Calculated properties

r2SCAN on r2SCAN+rVV10 geometries run on free-standing (111) slab of polar orthorhombic (Pca21) HfO₂ with 5 cation layers, polar axis c, in-plane lattice relaxed, with areas as cut, with 1 × (OH⁻ added on the positive face and H⁺ added on the negative face) per 45 Å² cell (remark: not checked against measurements; sensitive to the arrangement of H) finished: vacuum level at the polarization's positive face minus that at its negative face = 0.04 eV
PBEsol on r2SCAN+rVV10 geometries run on a free-standing (011) film of 8 cation layers cut from polar orthorhombic (Pca21) Hf0.5Zr0.5O2, polar axis c, Hf and Zr in alternate planes, at -3% biaxial strain, with 1 × (OH⁻ added on the positive face and H⁺ added on the negative face) per 35 Å² cell (remark: not checked against measurements; sensitive to the arrangement of H) finished: vacuum level at the polarization's positive face minus that at its negative face = 0.75 eV
r2SCAN+rVV10 run on free-standing (101) slab of polar orthorhombic (Pca21) ZrO₂ with 8 cation layers, polar direction [001], N substituting for lattice O (positive face) and adsorbed H⁺ (negative face), each at 1 per 37 Å² cell (remark: not checked against measurements; sensitive to the arrangement of H) finished: vacuum level at the polarization's positive face minus that at its negative face = 0.44 eV, change in ionisation energy from the bare film (from the bulk band edge, mean of both faces) = -0.54 eV